First-principles data

crystal; system; method; remark; result
zinc blende Al₀.₇₅Sc₀.₂₅N doped with 4.17% La on the cation sites; cell and ions relaxed to zero stress, single Al₃₄Sc₁₂La₂N₄₈ SQS cell; r2SCAN+rVV10; -; V/N_cation 23.36 Å³
polar Pca2₁ phase of ZrO₂ with 12.5 cat.% Lu and 12.5 cat.% Nb; zero pressure, single Zr₂₄Lu₄Nb₄O₆₄ SQS realization, lowest switching path found with all atoms free to move independently, 32 f.u.; r2SCAN+rVV10; -; "volume per cation at the transition state 34.15 Å³; calculated band gap (at the transition state) 3.57 eV"
polar orthorhombic Hf₀.₅Zr₀.₅O₂ (space group 29) with cation-site Y at 6.25% and compensating O vacancies on 1.56% of the O sublattice; (001) thin film, in-plane biaxial strain -1%, one Hf₁₅Zr₁₅Y₂O₆₃ quasirandom supercell, homogeneous ferroelectric switching with the path passing through the tetragonal polymorph; r2SCAN+rVV10; -; "volume per cation at the transition state 33.39 Å³; calculated band gap (at the transition state) 4.19 eV"
HfO₂ in the tetragonal P42/nmc phase with 6.25% lanthanum and 6.25% tantalum substitution on the cation sublattice; coherent with the (001) plane of the polar phase at 0% biaxial strain, in its own most stable orientation, one SQS supercell (Hf₂₈La₂Ta₂O₆₄); r2SCAN+rVV10; the tetragonal cell is distorted, and is tetragonal only on average; "V/N_cation 33.90 Å³; average in-plane stress (positive = tensile, negative = compressive) -1.6 GPa"
polar orthorhombic HfO₂ (space group 29) with cation-site Al at 6.25% and compensating O vacancies on 1.56% of the O sublattice; zero pressure, single Hf₃₀Al₂O₆₃ SQS realization, lowest switching path found with all atoms free to move independently, 32 f.u.; r2SCAN+rVV10; the saddle is unconfirmed; "volume per cation at the transition state 32.96 Å³; calculated band gap (at the transition state) 4.37 eV"
polar orthorhombic HfO₂ (space group 29) with cation-site Mg at 3.12% and compensating O vacancies on 1.56% of the O sublattice; (001) thin film, in-plane biaxial strain 0%, one Hf₃₁MgO₆₃ quasirandom supercell, homogeneous ferroelectric switching along the polar/spacer layer-exchange path; r2SCAN+rVV10; -; "volume per cation at the transition state 33.39 Å³; calculated band gap (at the transition state) 4.00 eV"
polar Pca2₁ phase of HfO₂ with 6.25 cat.% La and 3.12 cat.% Mo; fully relaxed, one Hf₂₉La₂MoO₆₄ SQS, uniform shift-across (SA) switching path through Pbcm, O passing through the cation planes; r2SCAN+rVV10; -; "volume per cation at the transition state 33.11 Å³; calculated band gap (at the transition state) 2.15 eV"
wurtzite ZnO with Mg on 25% of the cation sites; stress-free, one quasi-random Zn36Mg12O48 cell, lowest unconstrained path found for polarization reversal in 48 formula units; r2SCAN+rVV10; -; "volume per cation at the transition state 23.85 Å³; saddle-point c/a ratio 1.585; calculated band gap (at the transition state) 1.85 eV"